According to PBE, ZrHf5C2N4 [Cmmm, no. 65] has a theoretical density of 12.22 g/cc, an average nearest-neighbor distance of 2.275 Å, an a of 4.578 Å, a b lattice parameter of 13.79 Å, a c-axis lattice parameter of 4.577 Å and an average distance from Zr to its 6 nearest neighbors of 2.310 Å.
At the PET-MAD-S 1.6 (machine-learned potential) level, the beta-GaInO3(001) surface (11.8 Å film) shows a specific surface energy of 1.6 J m⁻².
At the optB88-vdW level, the (11-20) surface of SnSiGe2 [R3m] (4.1 Å film, hydrogen-capped) shows an electron affinity χ of 2.9 eV.
At the rSCAN level, a neutral O vacancy (site 1 of 4) in Lu2Si4TaNbO16 [P-4m2] (24-atom cell, from the pure elements) (remark: doubtful: it includes the strain energy of another functional's geometry) shows a formation energy E_f of 5.8 eV.
At the PBE level, neutral Ti on the Zr site in TiZrHfN3 [Imm2, no. 44] (30-atom cell) shows a density of electronic states g(E) within roughly 0.4 eV on either side of the Fermi level of 0.394 states/eV per atom.
At the PBEsol level, the Cd2PI(11-20) surface [P3m1, no. 156] (4.3 Å film) shows an average nearest-neighbor distance of 2.538 Å, a slab thickness d between the centres of the outermost atoms of 3.038 Å and a shortest interatomic distance d_min of 2.435 Å.
According to PBE, an In atom occupying a Cd lattice site in α-cadmium sulfate (1 in 4) (remark: doubtful) has a total spin magnetic moment of the cell of 0.316 μ_B and a max. atomic spin moment ms of 0.142 μ_B.
At the PET-OMat-S+D3(BJ) (machine-learned potential) level, neutral interstitial H in ordered Ga0.5Al0.5N [Pmc21, no. 26] (32-atom cell, from the pure elements) shows a formation energy E_f of 2.7 eV.
At the r²SCAN level, a sheet of ordered W0.5Mo0.5Te2 shows a density of electronic states g(E) within roughly 0.4 eV on either side of the Fermi level of 0.199 states/eV per atom.
According to rigid-ion Morse (force field), ordered Mg0.5Zn0.5O [P4/mmm, no. 123] has a V/N of 9 Å³ per atom.
At the PBEsol level, neutral Pd on the Ga site in Ga2PdLi [Fm-3m, no. 225] (32-atom cell) shows a density of electronic states g(E) within roughly 0.4 eV on either side of the Fermi level of 0.278 states/eV per atom.
At the rev-vdW-DF2 level, a sheet of Sn2GeSe6 [P-31m, no. 162] (2 layers) shows an ionization potential of 6.1 eV.
According to SevenNet-l3i5 (machine-learned potential), Zr4Ca4S11O [P1, no. 1] has a V/N of 22 Å³ per atom.
According to optB88-vdW, a (001) slab of altaite (lead telluride) (12.9 Å film) has a specific surface energy of 0.3 J m⁻².
At the PBE level, the hexagonal lanthanum oxide(0001) surface (12.4 Å film) shows an electron affinity χ of 1.5 eV. As measured, La2O3 (P-3m1) has an electron affinity of 1.9 eV.
At the LAK level, Ni2LaSiGe [Fmm2, no. 42] (remark: doubtful) shows a density of electronic states g(E) within roughly 0.4 eV on either side of the Fermi level of 0.685 states/eV per atom.
At the r²SCAN level, the ordered Ta0.5Nb0.5C(11-20) surface [P-6m2, no. 187] (7.3 Å film) shows a density of electronic states g(E) within roughly 0.2 eV on either side of the Fermi level of 0.468 states/eV per atom.
At the HSE06 level, a sheet of ordered ZrS1.5Se0.5 shows a calculated energy gap of 1.5 eV.
At the LDA level, alpha-PbO [P4/nmm] shows a single-crystal elastic constant C44 of 20.21 GPa.
At the HSE06@PBE level, a neutral native C interstitial in calcite-type magnesium carbonate (30-atom cell) (remark: doubtful) shows a calculated width of the largest electronic gap close to EF of 3.777 eV.
At the PBE level, the ordered Ta0.5Nb0.5N(100) surface [Imm2, no. 44] (8.9 Å film) shows an average nearest-neighbor distance of 2.158 Å, a slab thickness d between the centres of the outermost atoms of 7.248 Å and a shortest interatomic distance d_min of 2.050 Å.
According to PBE, Al2CoRh [P4/mmm, no. 123] has a single-crystal elastic constant C12 of 129.7 GPa, a single-crystal elastic constant C13 of 125.0 GPa, a single-crystal elastic constant C33 of 317.9 GPa, a single-crystal elastic constant C44 of 122.0 GPa, a max. atomic spin moment ms of 0.308 μ_B and a Poisson's ratio νH in the Hill approximation of 0.258.
At the RPBE level, the FeNi(11-20) surface [P-6m2, no. 187] (6.2 Å film) (remark: doubtful: it includes the strain energy of another functional's geometry) shows a specific surface energy of 2.1 J m⁻².
At the PBE level, CsSrI3 [P1] (remark: doubtful) shows a directionally averaged hole effective mass (harmonic mean) of 1.552 m0.
According to r²SCAN, the Ce2NAs(11-20) surface [R-3m, no. 166] (5.6 Å film) (remark: doubtful) has a density of electronic states g(E) within roughly 0.2 eV on either side of the Fermi level of 2.527 states/eV per atom.
At the SevenNet-0 (machine-learned potential) level, a neutral B vacancy (next to 2 As and 2 P) in B3P2As [I-4m2] (30-atom cell, from the pure elements) shows a formation energy E_f of 1.1 eV.
At the HSE06 level, a sheet of ZrHf2Se6 [C2/m, no. 12] (2 layers) shows a calculated energy gap of 1.0 eV.
According to PBEsol, a neutral vacancy on the Si sublattice (site 2 of 2) in SnGeSi2O8 [Cmm2, no. 35] (24-atom cell, from the pure elements) has a formation energy E_f of 13.9 eV.
At the PBE+D3(BJ) level, a sheet of InBiSb2Te6 [Cm, no. 8] (2 layers) (remark: doubtful) shows a calculated lowest direct bandgap of 0.470 eV.
At the PBEsol level, Ge substituting for Ga in zinc-blende GaSb [F-43m] (25% Ge) shows an a of 6.169 Å, a doped-site bond distance d_avg, averaged over the 4 nearest neighbours of 2.715 Å and a relative change in volume per atom of 2.747 %.
According to Stillinger-Weber (force field), the ZnHgCdSe3(11-20) surface [P3m1, no. 156] (10.5 Å film) has a specific surface energy of 0.7 J m⁻².
According to PBE, Ni2ScSi2 [I4/mmm, no. 139] has an a of 3.815 Å and a c-axis lattice parameter of 9.611 Å. In the lab, Ni2ScSi2 (I4/mmm) shows a = 3.806, c = 9.579 Å (tetragonal).